Computed values

At the r2SCAN+rVV10 level, Mg2Co3Ga in R-3m shows a near-Fermi-level density of states (DOS, window half-width ≈ 0.2 eV) of 0.330 states/eV per atom, a spin polarization near E_F of -23.38 % and a largest single-site spin moment (m_max) of 1.603 Bohr magnetons. According to r2SCAN, LiGa2Ge in P4/mmm (remark: doubtful) has a ⟨v_F⟩ of 13.14 10⁵ m/s. At the PBEsol level, NbWAl in Imma shows a formation energy per atom of -0.09 eV per atom. According to PET-OMAD-S (machine-learned potential), MgBe2N2 in P-3m1 has a Hill-averaged shear modulus G_H of 175.4 GPa, a polycrystalline Young's modulus (Hill) of 402.5 GPa, an elastic tensor component C11 of 449.2 GPa, an elastic tensor component C12 of 71.27 GPa, an elastic tensor component C13 of 58.80 GPa and an elastic tensor component C33 of 437.6 GPa. At the rVV10 level, ZrW3Se7Te in P3m1 shows a formation energy per atom of -0.52 eV per atom. At the SevenNet-l3i5 (machine-learned potential) level, LiAg4Cl5 in I4/m shows an atomic volume of 21.4 Å^3/atom. At the r2SCAN+D3(BJ) level, Cs2Na2SeTe in P4mm shows an atomic volume of 36.1 Å^3/atom. According to SCAN, CsNa2Bi in Fm-3m has a formation energy per atom of -0.41 eV per atom.